Hf5N4 (10-11) in R-3m, 11.0 Å film | DFT (PBEsol) | computed band-gap energy 0.00 eV
rock-salt UN | DFT-LDA | computed band-gap energy 0.00 eV; vs measured: band gap 0 eV (a metal, no gap)
ZnInF6 (11-20) in R-3, 13.2 Å film | mTASK | computed band-gap energy 0.00 eV
MgNi3 in P63/mmc | PBEsol+DMFT | computed band-gap energy 0.00 eV
Hf2InC (11-20) in R3m, 8.2 Å film | HSE12s | computed band-gap energy 0.00 eV; vs measured: bulk Hf2InC (211 MAX phase, P63/mmc): band gap 0 eV (a metal, no gap)
CaLa4Zn5 (101) in P4/mmm, 10.8 Å film | DFT (PBEsol) | computed band-gap energy 0.00 eV
Nb2VWC3 (11-20) in R3m, 7.7 Å film | DFT (r2SCAN) | computed band-gap energy 0.00 eV
orthorhombic WP (010), 8.1 Å film | r2SCAN+SOC | computed band-gap energy 0.00 eV; vs measured: bulk WP (B31, Pnma): band gap 0 eV (a metal, no gap)
Sc4Cu2ZnAl in R-3m, (11-20) surface, 9.3 Å film | hybrid DFT (HSE06) | computed band-gap energy 0.00 eV
Ti2Cu3NiAl2 in Pn-3m | PBEsol+DMFT | computed band-gap energy 0.00 eV
Ti2TaNbC4 in P4mm, (110) surface, 8.8 Å film | hybrid DFT (HSE06) | computed band-gap energy 0.00 eV
LaPtAuAl2, slab cut parallel to the (100) plane, about 9 Å thick (on the ordered crystal's own axes), with Mg for the outermost Al | HSEsol | computed band-gap energy 0.00 eV
Zn5S2SeTe2 in R3m | hybrid DFT (HSE06) | computed band-gap energy 1.28 eV
MnAgZn (100) in P4/nmm, 4.2 Å film | DFT-LDA | computed band-gap energy 0.00 eV
Ba2SrAl2As4 (010) in C2/m, 4.2 Å film | hybrid DFT (HSE06) | computed band-gap energy 1.85 eV
PdAuIn4 (101) in P4/mmm, 14.9 Å film | HISS | computed band-gap energy 0.00 eV
MoSn2O6 (001) in P42/mnm, 9.7 Å film | DFT (PBEsol) | computed band-gap energy 1.65 eV
YAu4Sn (110) in P4/mmm, 10.3 Å film | hybrid DFT (HSE06) | computed band-gap energy 0.00 eV
La3CoGa3Ge2 (10-10) in P-62m, 12.4 Å film | hybrid DFT (HSE06) | computed band-gap energy 0.00 eV
Co5NiGa6, slab cut parallel to the (010) plane, about 12 Å thick ({110} on the underlying cubic axes) | hybrid DFT (HSE06) | computed band-gap energy 0.00 eV
Fe2Co2Al7 in C2/m | DFT (PBEsol) | computed band-gap energy 0.00 eV
VZrCN (11-20) in R-3m, 4.6 Å film | hybrid DFT (HSE06) | computed band-gap energy 0.00 eV
CaAl2Se4 (100) in I422, 3.7 Å film | hybrid DFT (HSE06) | computed band-gap energy 3.72 eV
BaFeN3 in C2/m | DFT (r2SCAN) | computed band-gap energy 0.00 eV